First-principles data

Q: What does DFT-PBEsol give for B2Al4P5As (P3m1, trigonal)?
A: The ΔHf is -0.23 eV atom⁻¹.

Q: What does evGW0@r²SCAN give for Ag2CdSnSTe3 (Cm, monoclinic) (-1% uniaxial strain along [010])?
A: The calculated VBM–CBM gap is 0.50 eV.